[optB88-vdW] triclinic In6GaSb7 (P1), neutral point defect Li_i, 28-atom host supercell, chemical potentials taken from the elemental phases (remark: doubtful: it includes the strain energy of another functional's geometry): E_form = -0.30 eV